Simulation summary

We ran transition-state theory on ωB97M-V//r²SCAN+rVV10 on the reaction O-H* + Ru(acac)2(CO)2 → O-Ru(acac)(CO)2* + Hacac (Ru(acac)2(CO)2 = bis(acetylacetonato)dicarbonylruthenium) at a full inhibitor layer of bis(dimethylamino)dimethylsilane (bound by SiMe2(NMe2)2 + H* → SiC4H12N* + C2H7N; 2.1 per nm²) on amorphous SiO2 with 4.1 OH per 100 Å² of surface (1.45 nm² supercell, gas pressure 10 Pa) (remark: not checked against measurements; a structure isn't fully relaxed; from a constrained structure, not a true saddle; one patch of a glass that a learned potential made; the slab has a lower form; the top may be a constrained point on the way into the layer; with estimated vibrations) and found that its log10 of the net rate per site in s⁻¹ at 150 °C, for this reaction in the absence of competing ones is -18.9, its log10 of the net rate per site in s⁻¹ at 250 °C, for this reaction in the absence of competing ones is -16.1 and its log10 of the net rate per site in s⁻¹ at 350 °C, for this reaction in the absence of competing ones is -14.1.